Computed values

crystal	space group	theory	remark	highest optical phonon frequency at Γ [cm^-1]
Hf2ZrS4Se2	C2/m	PET-OMAD-S+D3(BJ) (machine-learned potential)	without LO-TO splitting	329
Sc2S2Se	I-4m2	DFT-r2SCAN	without LO-TO splitting	379
monoclinic Y2Sc3AlN6	C2/m, No. 12	DFT-r2SCAN	without LO-TO splitting	642
CoCuAl	F-43m	DFT-PBEsol	without LO-TO splitting	311
orthorhombic PtPdGeSi	Pmc21, No. 26	MACE-MPA-0 (machine-learned potential)	without LO-TO splitting	322
orthorhombic WTiO4	Cmmm, No. 65	PET-MAD-S 1.6 (machine-learned potential)	without LO-TO splitting	694
hexagonal Hf2N2S	P63/mmc, No. 194	DFT-PBEsol	without LO-TO splitting	634
PbZnTe2	P63mc	DFT (LDA)	without LO-TO splitting	215
rhombohedral GeBiInTe4	R3m, No. 160	rVV10	without LO-TO splitting	146
tetragonal AgCuSn	I4/mmm, No. 139	PET-OMat-S (machine-learned potential)	without LO-TO splitting	168
tetragonal ScTaO4	I41md, No. 109	MACE-MPA-0 (machine-learned potential)	without LO-TO splitting	801
orthorhombic ordered NbW0.5Mo0.5	Cmmm, No. 65	DFT-PBEsol	without LO-TO splitting	245